Na<sub>4</sub>Li<sub>5</sub>Mg<sub>6</sub>GaSb<sub>8</sub>O<sub>32</sub> (I-4, tetragonal); r2SCAN; computed least direct gap 2.85 eV